DFT results

crystal	space group	theory	result
EuGe2Na4S6	C2, no. 5	r²SCAN	valence-band separation Ev1 − Ev2 within the VBM spin channel 0.00 eV; E_VBM − E_VBM(opposite spin) 2.32 eV
GeNb12Sn3	Pmmm, no. 47	r²SCAN	average Bader charge of Nb 0.34 e; average Bader charge of Sn -0.99 e; average Bader charge of Ge -1.12 e
LaCm3O4Br4	Amm2, no. 38	HSE	theoretical Eg 5.4 eV
F8Fr3Zn2	R-3m, no. 166	HSE	theoretical bandgap Eg for a single spin orientation 7.39 eV
GaIn5	Cmmm, no. 65	r²SCAN	bandwidth of hyperbolic dispersion 0.00 eV; average imaginary part of the interband relative permittivity (800–2500 nm) 43
CaO6PtTe	P-31c, no. 163	r²SCAN	nearest-neighbour Te–O distance 1.94 Å; nearest-neighbour Pt–O distance 2.01 Å; nearest-neighbour Ca–O distance 2.37 Å
Br6CsNaNb	P-31c, no. 163	HSE	maximum magnitude of the atomic-sphere moment μ(Nb) 0.70 μ_B
BaF5Ti	C2/c, no. 15	r²SCAN+U	formation energy per atom -3.9 eV/atom
AsIn2P	P-4m2, no. 115	r²SCAN+rVV10	elastic constant C11 114 GPa; elastic constant C12 29.9 GPa; elastic constant C13 51.9 GPa; elastic constant C33 91.8 GPa; elastic constant C44 41.6 GPa; elastic constant C66 20.1 GPa
Li2NbS3	P-1, no. 2	r²SCAN shifted to the HSE06 gap	theoretical energy difference ΔE (absorption onset minus band gap) 0.16 eV; direct-transition absorption onset at α = 10 × 10⁴ cm⁻¹ 1.74 eV; optical absorption coefficient for vertical transitions at a wavelength of 589 nm 2.0 per μm; maximum theoretical PV efficiency for a 0.5-micrometer-thick absorber (direct absorption only) 26.6 %
V3Mn	Pm-3n	r²SCAN	3d orbital population per V atom (occupied states) 4.0; barycentre of the filled part of the V 3d band referenced to the Fermi energy -1.59 eV; 3d orbital population per Mn atom (occupied states) 5.7; barycentre of the filled part of the Mn 3d band referenced to the Fermi energy -2.40 eV
C16H10O10Zn2	P-1, no. 2	r²SCAN+rVV10	formation energy per atom -0.6 eV/atom